[HSE06 on r2SCAN+rVV10 geometries] freestanding Hf0.5Zr0.5O2 membrane with (001) faces and 6 cation layers, derived from the tetragonal P42/nmc polymorph, 3.6 x 3.6 x 5.2 Å reference cell for hkl, interleaved Hf and Zr planes, top and bottom surfaces each with 1 H2O adsorbed per 26 Å² cell (remark: not checked against measurements): bulk energy difference ΔE, parent phase minus monoclinic (P21/c) phase = 124.3 meV per cation
[HSE06 on r2SCAN+rVV10 geometries] a free-standing (100) film of 4 cation layers cut from tetragonal (P42/nmc) HfO2, indexed on a 3.6 × 3.6 × 5.2 Å cell, bare (remark: not checked against measurements): bulk energy difference ΔE, parent phase minus monoclinic (P21/c) phase = 154.7 meV per cation